Computed values

Compound	Theory	Remark	Result
Re(0001) on La2SiO5(100) (X1 oxyorthosilicate structure)	r2SCAN+rVV10	this method failed a lab check: a work of adhesion's change between two substrates	work of separation 1.41 J/m²; work of adhesion (at most twice the metal's surface energy) 1.41 J/m²; contact angle 124 degrees
titanium monosilicide (001)/gallium(III) selenide (010) interface	r2SCAN+rVV10	-	shortest distance across 2.34 Å; interface dipole -0.40 eV
NbBO<sub>4</sub> (110)/MgPdF<sub>6</sub> (11-20) heterointerface	r2SCAN+rVV10 with HSE06 band edges	-	valence offset (film less substrate) 1.54 eV; conduction offset (film less substrate) 1.61 eV
barium hexafluorotitanate (11-20)/Cu<sub>2</sub>MgSiS<sub>4</sub> (010) heterointerface	r2SCAN+rVV10 with HSE06 band edges	-	valence offset (film less substrate) -4.91 eV; conduction offset (film less substrate) -1.38 eV